Computed values

G0W0 from r2SCAN gives Li2WO3(TeO3) [P21/c] (r2SCAN-optimized structure) a theoretical E_g^dir of 5.86 eV.
r2SCAN+D3 predicts that zirconium silicon sulfide (ZrSiS) [P4/nmm] has a modulus of elasticity in shear (isotropic) of 99.8 GPa, a polycrystalline Young's modulus E of 242 GPa, a ν (polycrystalline) of 0.211, an elastic constant C11 of 281 GPa, an elastic constant C12 of 75.5 GPa and an elastic constant C13 of 81.5 GPa.